Computed values

- a shorted capacitor of tetragonal (P4mm) PbZr0.5Ti0.5O3 (001) between Au(001) electrodes, 17 cation planes thick, ending in PbO, ordered alloy, fcc Au strained to fit the film, abrupt single-domain model, at the interface that the polarization points away from: r²SCAN+rVV10 (remark: not checked against measurements) areal density of O(film)–Au(electrode) contacts 6.3 per nm², d_min(O_film–Au_electrode) 2.07 Å, average O(film)–Au(electrode) contact distance 2.11 Å, areal density of Pb(film)–Au(electrode) contacts 6.3 per nm², d_min(Pb_film–Au_electrode) 2.82 Å, average Pb(film)–Au(electrode) contact distance 2.82 Å